DFT results

## K2CuBr2Cl2 (space group I4/mmm)
r2SCAN+rVV10 results
remark: the magnetic order is undecided
magnetization M: 0.13 μ_B/atom

## TlSe-type thallium indium ditelluride
r2SCAN+rVV10 results
crystallographic density D$_{x}$: 7.27 g cm⁻³
cohesive energy (E$_{coh}$): 2.98 eV per atom

## YPt$_{2}$In (space group R$\bar{3}$m), spin-restricted
r²SCAN results
bulk modulus: 101 GPa

## KCr2F6 (space group I-4m2)
r2SCAN+U results
computed band gap E$_{g}$: 1.04 eV